DFT results

- 4H-SiC, gold replacing carbon (Au(C)), 4H, hex. C site, net charge +3, excl. free-carrier scattering, orientation avg.: PBEsol (partly with r2SCAN force constants) + T-matrix and Boltzmann transport (remark: the same calculation in r2SCAN missed its lab check on dopants that give free carriers; the defect's scattering is probably a little low; rough, as it's largely extrapolated to long waves; from a small supercell, whose images affect the defect strongly) κph (T = 300 K, n_def = 1 × 10²¹ cm⁻³) 27.7 W/(m·K)